the protolytic ligand exchange Ir(Me-amd)(CO)<sub>2</sub> + CH<sub>3</sub>OH → Ir(CH<sub>3</sub>O)(CO)<sub>2</sub> + HMe-amd in the gas phase (HMe-amd: N,N'-dimethylacetamidine, Me-amd: N,N'-dimethylacetamidinate) was studied in collision-limit rate theory on PBE0-D3(BJ)//ωB97X-D3(BJ) (remark: the same calculation in ωB97M-V missed its lab check on rates; no saddle was found, and the real rate may be far lower), where its upper bound on log10(k<sub>∞</sub>/cm³ molecule⁻¹ s⁻¹) at 100 °C equals -25.7, its upper bound on log10(k<sub>∞</sub>/cm³ molecule⁻¹ s⁻¹) at 200 °C equals -21.9, its upper bound on log10(k<sub>∞</sub>/cm³ molecule⁻¹ s⁻¹) at 300 °C equals -19.3 and its upper bound on log10(k<sub>∞</sub>/cm³ molecule⁻¹ s⁻¹) at 400 °C equals -17.5.
the gas-phase reaction HfH<sub>3</sub>(CH<sub>3</sub>O) + H<sub>2</sub> → HfH<sub>4</sub> + CH<sub>3</sub>OH was studied in collision-limit rate theory on PBE0-D3(BJ)//ωB97X-D3(BJ) (remark: the same calculation in ωB97M-V missed its lab check on rates; no saddle was found, and the real rate may be far lower), where its upper bound on log10(k<sub>∞</sub>/cm³ molecule⁻¹ s⁻¹) at 100 °C equals -37.9, its upper bound on log10(k<sub>∞</sub>/cm³ molecule⁻¹ s⁻¹) at 200 °C equals -31.6, its upper bound on log10(k<sub>∞</sub>/cm³ molecule⁻¹ s⁻¹) at 300 °C equals -27.5 and its upper bound on log10(k<sub>∞</sub>/cm³ molecule⁻¹ s⁻¹) at 400 °C equals -24.6.